We ran vdW-DF2 on SrPbAlTaO6 (space group F-43m, cubic) (remark: doubtful: the cell and its end members may not have kept one structure) and found that its mixing energy relative to Sr2AlTaO6 and Pb2AlTaO6 in the Fm-3m structure is 0.363 meV atom⁻¹.